{"formula": "Pt", "sg": "Fm-3m", "case": "Rh on Pt's site at the top of the slip by 1/6[11-2] on (111)", "xc": "r2SCAN", "remark": "this method probably overstates the magnetism", "magnetic moment of Rh at the site nearest the fault plane [μ_B]": 0.82, "μ(Rh) far from the fault [μ_B]": 0.68}